First-principles data

1. amorphous SiO2 surface with an OH density of 4.1 nm⁻², reaction [C2H2N3]* + Ru(EtCp)2 → EtCp* + [C2H2N3]Ru(EtCp) (Ru(EtCp)2 = bis(ethylcyclopentadienyl)ruthenium) at a full inhibitor layer of 1,2,4-triazole (bound by triazole + OH* → C2H2N3* + H2O; 3.4 per nm²), cell footprint 1.45 nm²: optB88-vdW//r2SCAN+rVV10 (remark: not checked against measurements; a higher saddle may lie on the way; from a constrained structure, not a true saddle; one patch of a glass that a learned potential made; the slab has a lower form) TS energy relative to separated reactants 2.00 eV, activation energy from the adsorbed state 3.02 eV